First-principles data

Crystal, Symmetry, Case, Method, Result
Cu2GaAsSe4, I-42m, -, PET-OMat-S (machine-learned potential), cell volume per atom 24 Å³/atom
Ti₂NiPtAl₁₀, I4/mmm, -, r2SCAN meta-GGA, calculated energy band gap 0.0 eV
Ag₂CdP₂S₆, C2/c, "2D sheet, 1 layer thick", rVV10, energy of cleavage 0.4 J/m^2
TiVO₄(010) surface, P2₁/m, 3.7 Å thick layer, TASK, maximum atom-resolved spin moment 1.066 Bohr magnetons